Calculated properties

## gas-phase reaction InCl2(SH) → InCl2 + SH
PBE0-D3(BJ) results
d_reactant(In-S), leaving ligand: 2.355 angstrom
cumulative Wiberg-Mayer bond order of the leaving ligand to the remaining fragment: 1.05
compliance-based force constant of the bond that breaks: 203 N/m
Bader charge of the leaving ligand in the reactant: -0.37 e
vertical electronic dissociation energy (unrelaxed fragments): 297 kJ/mol